compound  symmetry  method  remark  result
KZn₁₃  No. 226  DFT (r2SCAN)  -  elastic constant (C11) 173 GPa; elastic constant (C12) 29.0 GPa; elastic constant (C44) 55.6 GPa
Ni4SnAs3  Imm2  DFT (r2SCAN)  -  elastic constant (C11) 214 GPa; elastic constant (C12) 104 GPa; elastic constant (C13) 112 GPa; elastic constant (C22) 209 GPa; elastic constant (C23) 111 GPa; elastic constant (C33) 205 GPa
Ti₄TaN₄  No. 87  DFT (r2SCAN)  -  elastic constant (C16) 25.5 GPa
La2I5  P21/m  r2SCAN+rVV10  -  elastic constant (C44) 17.1 GPa; elastic constant (C55) 14.2 GPa; elastic constant (C66) 13.4 GPa; elastic constant (C15) -4.8 GPa; elastic constant (C25) -2.6 GPa; elastic constant (C35) -8.2 GPa
C20H22N2NiO10S2  P-1  r2SCAN+rVV10  -  elastic constant (C44) 22.4 GPa; elastic constant (C55) 15.5 GPa; elastic constant (C66) 14.7 GPa; elastic constant (C14) 0.4 GPa; elastic constant (C15) -0.9 GPa; elastic constant (C16) -2.3 GPa
Fe7Ti5O18  P1  r2SCAN+U  -  elastic constant (C11) 266 GPa; elastic constant (C12) 141 GPa; elastic constant (C13) 130 GPa; elastic constant (C22) 286 GPa; elastic constant (C23) 156 GPa; elastic constant (C33) 315 GPa
Mo₂CrGa  No. 40  DFT (r2SCAN)  -  elastic constant (C11) 385 GPa; elastic constant (C12) 94.5 GPa; elastic constant (C13) 99.5 GPa; elastic constant (C22) 347 GPa; elastic constant (C23) 130 GPa; elastic constant (C33) 319 GPa
NbON  No. 12  DFT (r2SCAN)  -  elastic constant (C46) -5.8 GPa
YCrO3  Pnma  r2SCAN+U  -  elastic constant (C44) 93.7 GPa; elastic constant (C55) 122 GPa; elastic constant (C66) 123 GPa
CaNiPdO₄  No. 74  r2SCAN+U  elastically unstable  elastic constant (C44) 56.4 GPa; elastic constant (C55) 55.2 GPa; elastic constant (C66) -1.8 GPa
Sr₆PdZn₅  No. 65  DFT (r2SCAN)  -  elastic constant (C11) 55.3 GPa; elastic constant (C12) 16.6 GPa; elastic constant (C13) 21.2 GPa; elastic constant (C22) 55.3 GPa; elastic constant (C23) 21.5 GPa; elastic constant (C33) 46.9 GPa
Ni4PdSe8  C2/m  DFT (r2SCAN)  -  elastic constant (C44) 40.8 GPa; elastic constant (C55) 18.1 GPa; elastic constant (C66) 18.7 GPa; elastic constant (C15) -1.3 GPa; elastic constant (C25) -3.3 GPa; elastic constant (C35) 3.4 GPa